DFT results

With r2SCAN, we obtain for BiO4P [P213] a formation energy per atom of -2.07 eV/atom. Measurements on BiO4P (monoclinic, P21/c) find a formation enthalpy of -1173 kJ/mol.
Calculations on Mn2TiSe4 [Cmmm] with r2SCAN yield a modulus of rigidity (G) of 30 GPa and a modulus of elasticity in tension of 75 GPa.
Calculations on Ag2AsIn [P21] with r2SCAN+rVV10 yield a formation energy per atom of -0.12 eV/atom.
Calculations on BiRh2Si3 [P21/m] with r2SCAN yield a formation energy per atom of -0.50 eV/atom.
Calculations on BCsO2 [I4/mcm] with HSE06 yield a computed smallest direct band-gap energy E_g,dir of 6.21 eV.
With r2SCAN+U, we obtain for LiMo2O4 [Cc] an energy gain of the most stable altermagnetic configuration over the lowest non-altermagnetic one of -2.3 meV per magnetic atom.
Calculations on Cs4N3NaPbS3 [P1] with r2SCAN yield a formation energy per atom of -0.82 eV/atom.
Calculations on Rb3VS4 [I-43m] with r2SCAN+rVV10 yield a formation energy per atom of -1.33 eV/atom.
With r2SCAN, we obtain for the (110) surface of Ti2Mn3Al [C2/m] a surface energy of 1.80 J/m^2.
With r2SCAN+rVV10, we obtain for a (01-1)-oriented surface of CrCs8FN9O5 [P1] (spin-paired calculation) (remark: perhaps lowered by a distortion) a surface energy of 0.26 J/m^2.
Calculations on Ag3NbNiO5 [P2/c] with r2SCAN+U (remark: the magnetic order is undecided) yield a largest atomic magnetic moment of 1.68 Bohr magnetons, a μ_0M_s of 0.00 T and an energetic preference for ferromagnetism over the lowest-lying alternative ordering of 0.0 meV per magnetic atom.
With r2SCAN+rVV10, we obtain for VWN3 [Pca21] a formation energy per atom of -0.77 eV/atom.
Calculations on CuF6Pd2 [P21/c] with r2SCAN yield a mean atomic volume of 13.1 Å3/atom.
Calculations on TaTe5Y2 [P-1] with r2SCAN+rVV10 yield a mean atomic volume of 32.2 Å3/atom.
With r2SCAN+rVV10, we obtain for a (10-2)-oriented surface of NaSb [P21/c] a surface energy of 0.33 J/m^2.
With r2SCAN, we obtain for BaNbSe5Zr [P-1] a formation energy per atom of -1.56 eV/atom.
With r2SCAN, we obtain for a (110)-oriented surface of MoN9 [I4/m] an electron work function of 4.18 eV.
With r2SCAN, we obtain for Fe5Mn [P63mc] a formation energy per atom of 0.16 eV/atom.
Calculations on Mn2N2Ra [P-3m1] with r2SCAN yield a modulus of rigidity (G) of 53 GPa and a modulus of elasticity in tension of 133 GPa.
Calculations on B [R32] (spin-paired calculation) with r2SCAN yield a formation energy per atom of 0.53 eV/atom. In experiments on B (amorphous), the formation enthalpy is 0.9 kcal/mol (298 K).
With r2SCAN+rVV10, we obtain for GeS3 [P21/c] a mean atomic volume of 26.2 Å3/atom.
Calculations on CKN [P4/mmm] with a fit to the RPA's screening (on r2SCAN's bands) yield an inverse range of the dielectric screening of 1.28 Å⁻¹.
Calculations on a (01-11)-oriented surface of BaMg2Sb2 [P-3m1] with r2SCAN yield a surface energy of 0.40 J/m^2.
Calculations on alpha-MnO2 with HSE06 yield a computed E_gap of 3.06 eV. As measured, it has a band gap of 1.3 eV (α).